DFT results

Task: estimate the DFT-PBEsol result for a 3-atom Pd cluster on Ru(0001), with a full layer of H in fcc hollows (lowest form found, including any reaction with the surface) (remark: the same calculation in r2SCAN+rVV10 missed its lab check; it reacts with the surface, and a lower structure may well be missing).
Answer: binding energy per atom relative to isolated adatoms (positive = bound) 0.55 eV, formation energy per metal atom (reference: bulk metal) 0.44 eV and per-atom atomization energy of the supported cluster, to free atoms and the bare surface 4.00 eV

Task: estimate the r²SCAN+rVV10 result for one HCl molecule in non-crystalline SiO2 (closest guest–host pair H···O at 2.06 Å, in one cell's bottleneck, bounded by a ring of 7 Si plus 7 O and centred 2.1 Å from the nearest atom of the glass without the guest) (remark: not checked against measurements; a learned potential made the glass).
Answer: permeation activation energy E_P (maximum along the most favorable pathway through the glass, measured from the free gas) 1.03 eV, activation energy for diffusion, from the most stable site to the top of the easiest path through the glass 1.45 eV and ΔE_ZPE for the barrier to permeation 0.06 eV

Q: What does scalar-relativistic Hartree-Fock give for a neutral K atom interacting with a second neutral K atom in vacuum (collision: head-on, energy: CM frame, electronic state: lowest found) (remark: not checked against measurements)?
A: The distance of closest approach at 1000 eV is 0.470 Å and the distance of closest approach at 3000 eV is 0.3042 Å.

Task: estimate the DFT-r2SCAN result for Al on Ti's site in a stack of monoclinic ZrO2(010) between TiN(001) electrodes with 5.5 more O per nm² (1.0 Å from the outermost electrode layer at interface 1, site with 5 N + 1 O nearest neighbours, areal density 9.2×10¹³ cm⁻²) (remark: one site in one model; the defect moves or rebonds away from this site).
Answer: length of the shortest bond formed by the Al atom, with O 1.71 Å and net atomic charge of Al from Bader analysis 2.53 e

Q: What does r²SCAN+rVV10 give for wurtzite ZnO with Mg on 50% of the cation sites, with the dopants filling whole columns along c (stress-free, Zn24Mg24O48 cell)?
A: The mean Zn charge state from Bader partitioning, positive for electron loss is 1.27 e, the mean Mg charge state from Bader partitioning, positive for electron loss is 1.73 e and the mean O charge state from Bader partitioning, positive for electron loss is -1.50 e.

Q: What does rev-vdW-DF2 give for GaEt3 adsorbed on bare C54-TiSi2(001) (0.64 intact molecules per nm²) (remark: not checked against measurements; the thin slab distorts; the surface is metastable, as it has a lower form; at best metastable, as a reacted form is lower in r2SCAN+rVV10)?
A: The ΔE_ads (negative means binding) is -1.92 eV.

Task: estimate the DFT-r2SCAN result for polar o-ZrO2 co-doped on the cation sublattice with Sc (12.5%) and Ta (12.5%) (0 GPa, one Zr24Sc4Ta4O64 quasirandom supercell, spatially uniform +P to −P switching, cross-plane oxygen motion through Pbcm) (remark: the same calculation in r2SCAN+rVV10 missed its lab check; real films switch at far lower fields).
Answer: theoretical intrinsic coercivity from the steepest slope of the polarization-reversal path, forward 16.2 MV/cm and intrinsic coercive field from the maximum slope of the switching path, backward 15.3 MV/cm

Task: estimate the r²SCAN+rVV10 result for an isolated slab with 8 metal-atom layers built from bulk ferroelectric Pca21 ZrO2 in the (011) orientation (polar c axis, 1×2 supercell, 3 OH⁻ adsorbed on the positive surface and as many H⁺ on the negative surface per 76 Å² cell) (remark: not checked against measurements; includes the effect of the field from its faces' net charge; it may have no barrier to the lower form; rough, as the bare film leaves this phase; only metastable).
Answer: E(products) − E(reactants) per pair of charges put on the faces when the bare slab takes up H2O -1.424 eV